DFT-PBEsol run on Th diffusion along the Ir Σ5(001) twist GB (fcc) (remark: the same calculation in r2SCAN missed its lab check) finished: E(substitutional Th) − E(most stable Th state there) = 1.25 eV, energy difference between the substitutional Th–vacancy pair on Ir sites and the most stable state of Th there = 0.00 eV